Calculations on La6AsP2Te3 (space group P-1) with DFT-PBEsol yield a DOS within ~0.4 eV of E$_F$ of 0.414 states/eV per atom.
Calculations on a neutral Rh-on-Al antisite (8-fold site) in Rh5CuAl4 (space group P4/mmm) (40-atom cell) with DFT (r2SCAN) yield a DOS within ~0.4 eV of E$_F$ of 0.483 states/eV per atom.
Calculations on Ta3Nb2 (space group I4/mmm) with GAM yield a DOS within ~0.4 eV of E$_F$ of 1.377 states/eV per atom.
With r2SCAN+SOC, we obtain for Ta$_2$Nb$_2$Ru (space group I4/mmm) a DOS within ~0.4 eV of E$_F$ of 0.613 states/eV per atom.
With DFT-PBEsol, we obtain for NbFeIr$_2$ (space group P4/mmm) a DOS within ~0.4 eV of E$_F$ of 0.771 states/eV per atom, a spin polarization near the Fermi level of -29.84 % and a maximum spin magnetic moment on a single atom of 1.220 μB.
With optB88-vdW, we obtain for HfNi4Si2 (space group P42/mnm) a DOS within ~0.4 eV of E$_F$ of 0.743 states/eV per atom.
With DFT (LDA), we obtain for a neutral $\mathrm{Y_{Cu}}$ center in YPt$_2$Cu (space group P4/mmm) (32-atom simulation cell) (remark: doubtful) a DOS within ~0.4 eV of E$_F$ of 0.262 states/eV per atom.
With DFT-PBEsol, we obtain for a neutral Li interstitial in SnSi3C2Ge2 (space group Fmm2) (32-atom cell) a DOS within ~0.4 eV of E$_F$ of 0.229 states/eV per atom.
With DFT-PBEsol, we obtain for a $\mathrm{Ga_{Al}}$ center (5-fold site) in La$_2$Ag$_2$Al$_3$ (space group C2/m) (sublattice concentration 1/12) a DOS within ~0.4 eV of E$_F$ of 0.640 states/eV per atom.
Calculations on a neutral $\mathrm{Sr_{Pt}}$ center (12-fold site) in SrPt$_3$P (space group Pm) (30-atom simulation cell) with hybrid DFT (HSE06) yield a DOS within ~0.4 eV of E$_F$ of 0.351 states/eV per atom.
With DFT-PBEsol, we obtain for a $\mathrm{Li_{Au}}$ center in Zr$_3$Au (space group P4/mmm) (sublattice concentration 1/8) a DOS within ~0.4 eV of E$_F$ of 0.838 states/eV per atom.
Calculations on Ca substituting for Sr (next to 5 Ga and 2 Ge) in Sr4Ga3Ge (space group Pmm2) (1 in 16) with DFT (r2SCAN) yield a DOS within ~0.4 eV of E$_F$ of 0.593 states/eV per atom.
Calculations on a $\mathrm{W_{Hf}}$ center (14-fold site) in Hf$_6$BGe$_2$ (space group P31m) (sublattice concentration 1/18) with r2SCAN+D3(BJ)-ATM yield a DOS within ~0.4 eV of E$_F$ of 0.417 states/eV per atom.
With DFT (LDA), we obtain for güggenite (MgCu$_2$O$_3$) a DOS within ~0.4 eV of E$_F$ of 0.362 states/eV per atom.
Calculations on ZrTi$_6$Ge$_4$ (space group C2/m) with r2SCAN+D3(BJ)-ATM yield a DOS within ~0.4 eV of E$_F$ of 0.902 states/eV per atom.
With DFT-PBEsol, we obtain for a $\mathrm{Al_{Ge}}$ center in LaRh$_6$Ge$_3$As (space group P$\bar{6}$m2) (sublattice concentration 1/9) a DOS within ~0.4 eV of E$_F$ of 0.394 states/eV per atom.